DFT results

Task: estimate the r²SCAN result for Cu3Pd2Sc4 (C2/m, monoclinic).
Answer: number of 3d electrons per scandium atom in filled states 1.9, band center ε_3d − E_F of occupied Sc states -2.16 eV, number of 4d electrons per palladium atom in filled states 9.3, band center ε_4d − E_F of occupied Pd states -3.68 eV, number of 3d electrons per copper atom in filled states 9.7 and band center ε_3d − E_F of occupied Cu states -3.29 eV

Task: estimate the r2SCAN+U result for La2CuZrO6 (P21/m).
Answer: number of 5d electrons per lanthanum atom in filled states 1.1, occupied La 5d band centre relative to the VBM -2.91 eV, number of 4f electrons per lanthanum atom in filled states 0.2, occupied La 4f band centre relative to the VBM -1.97 eV, number of 3d electrons per copper atom in filled states 9.2 and occupied Cu 3d band centre relative to the VBM -3.41 eV